| Compound | Symmetry | Case | Method | Remark | Result |
|---|---|---|---|---|---|
| Hf10MoWCu4 | Cmmm | - | MACE-MPA-0 (machine-learned potential) | doubtful: it relaxed to a cell whose proportions differ from the given one's by over 8% | bulk modulus 96 GPa |
| CuPt3Sc3Ge2(10-10) surface | P-62m | thickness t = 17.0 Å | HSE06 | doubtful: it includes the strain energy of another functional's geometry | surface energy 1.86 J/m2 |
| WTaSSe3 | Cm | Sb incorporated on the Se sublattice (site 1 of 6), substitution level 1/12 | r²SCAN | - | density of states within about 0.4 eV of the Fermi level 0.292 states/eV per atom |
| VNbC | P3m1 | neutral Nb monovacancy (site 1 of 3), 36-atom supercell, elemental reference states | SevenNet-l3i5 (machine-learned potential) | - | formation energy 3.53 eV |
| PbK2Ge2Se4 | C2/m | - | r²SCAN | doubtful | hole mass (harmonic mean over directions) 0.529 m_e |
| ZnHgCdMgS4 | I-4 | - | r²SCAN | - | shear modulus (Hill average) 21.10 GPa; Young's modulus (Hill average) 57.03 GPa; highest zone-centre vibration of the computed cell 351.9 cm⁻¹; Poisson's ratio (Hill average) 0.352; longitudinal speed of sound in a polycrystal 4.409 km/s; transverse speed of sound in a polycrystal 2.109 km/s |
| Y2Sc2O | P4/mmm | neutral Sc vacancy (12-fold site), 30-atom cell, from the pure elements | TM | doubtful: it includes the strain energy of another functional's geometry | formation energy 1.96 eV |
| InNb5(1 1 0) surface | P4/mmm | thickness t = 9.6 Å | PBEsol | - | surface energy 2.11 J/m2 |